First-principles data

## Ca2Zr3O8 (calcium zirconium oxide) (Pm)
an optimally tuned hybrid (PBE-based, with a spin-orbit correction) results
theoretical difference between the minimum direct gap and the fundamental gap with the optimally tuned hybrid functional: 0.20 eV

## LaNi2Zn2 (I4/mmm)
LDA results
formation energy from the elements: -0.28 eV per atom